1. BaGe2O4 (P21/c): r²SCAN enthalpy of formation -2.12 eV per atom
2. CrPt (P4/mmm): PBEsol atomic volume 13.4 Å^3/atom
3. TiFeNiAl (F-43m): r²SCAN enthalpy of formation -0.48 eV per atom
4. Ni<sub>12</sub>Al<sub>11</sub>Si (10-11) (P-3m1), no spin: r²SCAN surface energy σ 1.70 J m⁻²
5. InNbO3 (P-1): r²SCAN theoretical density 4.98 g/cc, decomposition energy (negative if stable) 99 meV/atom, cohesive energy 5.73 eV per atom
6. MgSc<sub>2</sub>GaTiN<sub>5</sub> (P3m1): r²SCAN atomic volume 11.2 Å^3/atom
7. PtRh<sub>2</sub>Se<sub>5</sub> (C2/c): r2SCAN+rVV10 enthalpy of formation -0.39 eV per atom
8. Mn<sub>2</sub>Fe<sub>2</sub>OsF<sub>15</sub> (C2/c): r2SCAN+U compression modulus 23 GPa